Calculated properties

At the r²SCAN level, rhombohedral MgHgS2 (R3m, no. 160) (remark: without LO-TO splitting) shows a highest Γ-point phonon frequency of 333 cm^-1.

At the PBE+U level, CdCoO2 (Pmc21) (spins ferromagnetic) shows a total magnetic moment per atom of 0.75 μ_B/atom.